crystal & space group & method & result \\
\hline
zirconium nickel silicide Zr$_{2}$NiSi & Amm2, No. 38 & r2SCAN meta-GGA & density 6.40 g/cm^3; energy relative to competing phases 57 meV/atom; cohesive energy E$_{c}$ 5.89 eV per atom; DOS at the Fermi level 1.00 per eV per atom \\
La-Co-In compound La$_{9}$Co$_{2}$In$_{3}$ & P$\bar{3}$m1, No. 164 & r2SCAN meta-GGA & rigidity modulus 21 GPa; Young's modulus (Y) 54 GPa \\